Simulation summary

As measured, In2O3 (Ia-3) has an electron affinity of 4.5 eV. With GGA-PBE, we obtain for the (0001) surface of corundum-type In2O3 (space group R-3c) (4.9 Å film) a conduction band minimum below the vacuum level of 4.5 eV.